Relaxed structures from a DFT study of C on O's site next to Sr on Hf's site in HfO2 (P21/c); on the O site with 3 Hf at a mean 2.08 Å

They can include metastable forms, forms that only their symmetry keeps from distorting, and reference structures, such as a clean host or a free molecule. Many lattices were held, and may come from another functional. Learned potentials proposed many of the starting structures, and made any amorphous part.

A supercell with the defect (1 C, 47 Hf, 95 O and 1 Sr atoms, charge -1, net moment 1 μB), relaxed in HSE06:
144
Lattice="-4.2489 10.3633 -5.2169 4.2489 10.3633 5.2169 11.0918 -5.1816 -5.2374" pbc="T T T"
Hf 7.528 5.273 -8.971
O 6.147 6.503 -7.851
O 6.618 3.837 -7.69
O 6.629 9.055 -7.705
O 8.715 6.394 -7.441
O 8.468 0.913 -7.054
O 3.35 6.04 -7.011
O 8.464 11.258 -7.027
Hf 5.059 10.162 -6.762
Hf 5.049 4.968 -6.714
Hf 7.289 2.379 -6.3
Hf 2.188 7.56 -6.295
Hf 7.259 7.624 -6.32
O 9.014 -1.738 -6.039
O 3.904 3.448 -6.008
O 8.948 3.607 -6.028
O -1.164 8.572 -6.046
O 3.915 8.644 -6.024
O 8.983 8.698 -6.029
O 10.832 1.346 -5.384
O 10.844 6.442 -5.385
O 5.739 1.26 -5.337
O 0.639 6.423 -5.327
O 5.732 6.446 -5.316
O 0.652 11.627 -5.309
O 5.743 11.605 -5.346
O 10.835 11.606 -5.349
O 10.666 -4.066 -5.222
O 6.197 3.932 -5.099
O 1.117 9.099 -5.097
O 6.23 9.084 -5.116
O 11.169 -1.099 -5.039
O 8.116 6.787 -4.59
O 8.062 1.726 -4.451
O 2.94 6.909 -4.408
O 2.973 12.08 -4.429
O 8.029 12.073 -4.429
Hf 9.766 2.836 -4.175
Hf 9.767 7.982 -4.182
Hf 9.721 13.136 -4.169
Hf 9.763 -2.378 -4.137
Hf 4.634 2.806 -4.118
Hf -0.484 7.993 -4.15
Hf 4.642 7.98 -4.132
Hf 4.674 13.174 -4.144
Hf -0.343 13.254 -4.041
Hf 6.872 0.222 -3.702
Hf 11.978 0.261 -3.71
Hf 1.737 5.386 -3.685
Hf 6.875 5.396 -3.709
Hf 11.982 5.402 -3.726
Hf 1.798 10.589 -3.71
Hf 6.868 10.566 -3.697
Hf 11.967 10.573 -3.715
Hf 6.881 15.763 -3.705
C -2.216 12.115 -3.557
O 8.572 -0.868 -3.413
O 3.464 4.3 -3.381
O 8.572 4.296 -3.408
O 8.566 9.448 -3.421
O -1.688 9.464 -3.413
O 3.501 9.497 -3.416
O 3.526 14.676 -3.403
O 8.606 14.684 -3.417
O 10.411 6.519 -2.766
O 5.311 1.339 -2.723
O 10.405 1.36 -2.749
O 5.336 6.537 -2.727
O 0.192 6.572 -2.726
O 0.303 11.701 -2.703
O 5.321 11.695 -2.74
O 10.395 11.697 -2.737
O 5.318 16.875 -2.728
O 0.556 3.985 -2.621
O 5.827 -1.346 -2.514
O 5.799 3.858 -2.509
O 10.89 3.855 -2.534
O 5.801 9.035 -2.503
O 10.881 9.029 -2.516
O 0.673 9.063 -2.502
O 0.703 14.234 -2.473
O 5.819 14.2 -2.509
O 7.644 6.089 -1.858
O 2.523 0.657 -1.814
O 7.615 0.89 -1.826
O 2.495 6.035 -1.793
O 12.7 6.038 -1.833
O 2.552 11.244 -1.807
O 7.622 11.226 -1.823
O 2.532 16.401 -1.805
Hf 9.335 4.969 -1.551
Hf -0.838 10.145 -1.582
Hf 4.234 -0.229 -1.543
Hf -0.924 4.985 -1.529
Hf 4.253 4.98 -1.506
Hf 9.333 10.139 -1.539
Hf 4.242 10.153 -1.518
Hf 4.251 15.318 -1.524
Hf -0.91 15.355 -1.527
Hf 6.44 2.403 -1.078
Hf 11.532 2.388 -1.11
Hf 1.338 7.561 -1.099
Hf 6.453 7.57 -1.089
Hf 11.557 7.558 -1.109
Hf 1.361 12.733 -1.073
Hf 6.438 12.727 -1.084
Hf 1.338 17.899 -1.099
Sr 1.336 2.437 -1.028
O 8.199 3.453 -0.82
O 13.243 3.461 -0.818
O 3.057 8.649 -0.813
O 8.175 8.636 -0.823
O 3.058 13.834 -0.791
O 3.309 3.496 -0.657
O 9.993 6.429 -0.142
O 4.883 6.461 -0.108
O 4.889 11.626 -0.142
O 10.487 3.927 0.098
O 5.579 3.985 0.127
O 0.231 9.133 0.078
O 5.365 9.103 0.109
O 10.477 9.118 0.087
O 0.219 14.277 0.108
O 5.38 14.276 0.085
O 0.228 19.378 0.07
O 2.054 6.93 0.789
O 7.221 6.898 0.775
O 12.256 6.934 0.812
O 2.054 12.081 0.795
O 7.179 12.081 0.816
O 2.066 17.238 0.788
Hf 3.792 7.99 1.078
Hf 8.938 7.985 1.066
Hf 3.792 13.17 1.099
Hf 6.064 5.424 1.525
Hf 6.023 10.562 1.558
O 2.656 4.424 1.796
O 2.571 9.46 1.798
O 7.778 9.466 1.753
O 2.513 14.629 1.823
O 4.35 11.607 2.393
O 4.463 6.516 2.498
O 4.908 8.996 2.703
Hf 3.346 10.153 3.663
